compound & case & functional & remark & principal ²⁹Si hyperfine value (smallest in size) [MHz] & principal ²⁹Si hyperfine value (middle in size) [MHz] & principal ²⁹Si hyperfine value (largest in size) [MHz] \\
\hline
4H-silicon carbide & Mg-F pair (Mg$_{\mathrm{Si}}$–F$_{\mathrm{C}}$), 4H polytype, charge 0, spin 1/2, on the hexagonal site of C and the quasi-cubic site of Si, about C1 symmetry, nucleus: Si with 4 C at 1.87 to 1.90 Å, 3.11 Å from the atom with the most spin & HSE06 & this charge is never the stable one; the isotropic part lacks core polarization & -17.0 & -17.6 & -20.4 \\